Calculations on an I atom (in I3Ti; bonded to Ti, and to Hf of the surface) of reacted TiI4 (split into I3Ti (on Hf and O) and I (on Hf)) on bare (-111) surface of monoclinic HfO2 (coverage = 0.76/nm2) with PBEsol ΔSCF on r2SCAN+rVV10 geometries (remark: not checked against measurements; other products may be lower) yield a core-level I 3d5/2 binding-energy shift (relative to I bonded to Ti in gaseous titanium tetraiodide) of -1.37 eV.
Calculations on an I atom (bonded to Hf, and to 3 Co of the surface) of intact adsorbed HfI4 on bare Co(0001) (coverage 1.19 per nm²) with RPBE ΔSCF on r2SCAN+rVV10 geometries (remark: not checked against measurements) yield an I 3d5/2 BE shift (after adding the work function of the surface without adsorbates, reference: I attached to Hf in HfI4 vapor) of -1.43 eV.
Calculations on an I atom (bonded to Si; accepting an H bond from N) of intact adsorbed SiH2I2 on NH2/H-terminated Si(100)-(2×1) (one of each per dimer, all NH2 on the same side of the dimer row) (coverage = 0.85/nm2) with HSE06 ΔSCF on r2SCAN+rVV10 geometries (remark: not checked against measurements; at best metastable, as a reacted form is lower) yield a chemical shift ΔEb of the iodine 3d5/2 binding energy relative to iodine bonded to silicon in SiH2I2 vapour of -3.60 eV.